[RPBE//rev-vdW-DF2] SiH3Cl* → SiH2Cl* + H* over Si-terminated CoSi2(111) in the presence of 3.4 acetylacetonate (acac) per nm², 1.49 nm² cell, acac: acetylacetonate (remark: the layer has a lower arrangement that the search missed; a lower path, on which other bonds change too, may exist; a lower path may have been missed; DFT didn't follow the whole path; the reactant is unbound in this method, so this means little): activation barrier from the adsorbed reactant = 2.00 eV
[r2SCAN+rVV10//rev-vdW-DF2] decomposition of *(CH3)2NNH2 to *N(CH3)2 and *NH2 on PF3-modified Ru(0001) (PF3 coverage 2.9 nm⁻²), cell cross-section 1.02 nm^2 (remark: the same calculation in rev-vdW-DF2 missed its lab check on clean surfaces' barriers): activation barrier from the adsorbed reactant = 0.57 eV, energy of the transition state less that on the clean surface, both relative to the gas = -0.15 eV
[optB88-vdW//rev-vdW-DF2] reaction Al(N(CH3)2)(EtCp)* → Al(EtCp)* + N(CH3)2* on Al-terminated NiAl(100) (remark: the same calculation in rev-vdW-DF2 missed its lab check; an adsorbate's ring lies on the surface, and has nearly left its metal): activation barrier from the adsorbed reactant = 1.08 eV
[rev-vdW-DF2] Cl loss from adsorbed Al(CH3)2Cl to give Al(CH3)2* and Cl* on Al/Sc-terminated Al3Sc(111) with 16.4 atoms/nm² of predeposited Al, cell cross-section 1.16 nm^2 (remark: this method missed its lab check on clean surfaces' barriers; the surface itself rearranges; an adsorbed state may be short-lived): activation barrier from the adsorbed reactant = 0.35 eV
[rev-vdW-DF2] reaction Ir(CH2CHCHCH2)(Cp)* → Ir(Cp)* + CH2CHCHCH2* on Ir(211) precovered with 1.6 (Cp) per nm², cell cross-section 1.82 nm^2 (remark: this method missed its lab check on clean surfaces' barriers; the barrier may be too high, as the path starts above the reactants' lowest state): activation barrier from the adsorbed reactant = 0.76 eV, energy of the transition state relative to the gas-phase reactant = -3.05 eV, energy of the transition state less that on the clean surface, both relative to the gas = 1.25 eV
[rev-vdW-DF2] CH3N(CH3)CH2CHN(CH3)CH3* → CH3N(CH3)CHCH2* + N(CH3)2* on the Ni/Si-terminated NiSi(010) surface (b < a < c) (remark: this method missed its lab check): activation barrier from the adsorbed reactant = 1.33 eV
[RPBE//rev-vdW-DF2] CH2N(ads) → HCN(ads) + H(ads) on Al/Cu-terminated η2-CuAl(001) in the b < c < a axis setting: activation barrier from the adsorbed reactant = 1.38 eV
[r2SCAN+rVV10//rev-vdW-DF2] dissociation of adsorbed HF into adsorbed F and H on the Si-terminated (112) surface of tetragonal MoSi2 precovered with 9.7 F per nm², cell cross-section 1.24 nm^2 (remark: the same calculation in rev-vdW-DF2 missed its lab check on clean surfaces' barriers; the surface itself rearranges; may include a further rebuilding of the surface): activation barrier from the adsorbed reactant = 0.68 eV, reverse activation barrier from the separately adsorbed products = 1.46 eV, energy of the transition state relative to the gas-phase reactant = 0.31 eV, energy of the transition state less that on the clean surface, both relative to the gas = 0.28 eV